First-principles data

Q: What does r2SCAN give for a phosphorus substitutional on silicon next to a native carbon interstitial in 4H-carborundum (P63mc, #186) (4H polytype, charge 0, Cs symmetry, atom: the defect's C, with 1 C, 1 P and 3 Si as neighbours)?
A: The highest single-atom vibrational wavenumber with all other atoms frozen is 1220 cm-1, the middle principal Einstein frequency of the atom with the rest of the lattice held fixed is 772 cm-1 and the ν̃_E (softest axis, all other atoms fixed) is 378 cm-1.

Task: estimate the r2SCAN result for tin on a lattice site next to a nitrogen interstitial defect in elemental silicon (charge +1, Cs symmetry, atom: the defect's N, with 3 Si as neighbours) (remark: the structure may be metastable in r2SCAN).
Answer: highest single-atom vibrational wavenumber with all other atoms frozen 843 cm-1, middle principal Einstein frequency of the atom with the rest of the lattice held fixed 692 cm-1 and ν̃_E (softest axis, all other atoms fixed) 264 cm-1

Q: What does r2SCAN give for a carbon substitutional on nitrogen next to a carbon substitutional on silicon in β-trisilicon tetranitride (charge +2, C1 but nearly Cs symmetry, atom: the defect's C with the longer distance to its nearest N, with 1 N, 1 C and 1 Si as neighbours)?
A: The highest single-atom vibrational wavenumber with all other atoms frozen is 987 cm-1, the middle principal Einstein frequency of the atom with the rest of the lattice held fixed is 808 cm-1 and the ν̃_E (softest axis, all other atoms fixed) is 489 cm-1.

Task: estimate the r2SCAN result for a phosphorus substitutional on silicon in zircon-type hafnium(IV) silicate (charge -1, Cs symmetry, atom: the defect's P, with 3 O and 1 Si as neighbours).
Answer: highest single-atom vibrational wavenumber with all other atoms frozen 729 cm-1, middle principal Einstein frequency of the atom with the rest of the lattice held fixed 584 cm-1 and ν̃_E (softest axis, all other atoms fixed) 565 cm-1

Q: What does r2SCAN give for a phosphorus substitutional on silicon next to a fluorine interstitial defect in alpha-quartz silicon(IV) oxide (P3221, #154) (charge +1, C1 symmetry, atom: the defect's P, with 4 O as neighbours)?
A: The highest single-atom vibrational wavenumber with all other atoms frozen is 795 cm-1, the middle principal Einstein frequency of the atom with the rest of the lattice held fixed is 760 cm-1 and the ν̃_E (softest axis, all other atoms fixed) is 740 cm-1.

Q: What does r2SCAN give for C on Al's site in alpha-Al2O3 (R-3c) (charge -1, C3 symmetry, atom: the defect's C, with 3 O and 1 Al as neighbours) (remark: further local modes may be missing)?
A: The highest single-atom vibrational wavenumber with all other atoms frozen is 875 cm-1, the middle principal Einstein frequency of the atom with the rest of the lattice held fixed is 720 cm-1 and the ν̃_E (softest axis, all other atoms fixed) is 717 cm-1.

Task: estimate the PBEsol at r2SCAN's lattice result for N on O's site in monoclinic ZrO2 (P21/c) (charge -1, at a 4-fold site of O, C1 symmetry, atom: the defect's N, with 4 Zr and 1 O as neighbours).
Answer: highest single-atom vibrational wavenumber with all other atoms frozen 619 cm-1

Task: estimate the r2SCAN result for a nitrogen substitutional on oxygen next to a hydrogen interstitial defect in orthorhombic hafnium(IV) oxide (Pca21, #29) (charge -2, at a 4-fold site of O, C1 symmetry, atom: the defect's H, with 3 Hf and 5 O as neighbours).
Answer: highest single-atom vibrational wavenumber with all other atoms frozen 1539 cm-1, middle principal Einstein frequency of the atom with the rest of the lattice held fixed 1280 cm-1 and ν̃_E (softest axis, all other atoms fixed) 1059 cm-1

Q: What does RPBE at r2SCAN's lattice give for a nitrogen substitutional on oxygen in monoclinic indium gallium zinc oxide (P2/m, #10) (Ga and Zn ordered in rows, charge 0, Cs symmetry, atom: the defect's N, with 2 Ga and 1 Zn as neighbours)?
A: The highest single-atom vibrational wavenumber with all other atoms frozen is 637 cm-1.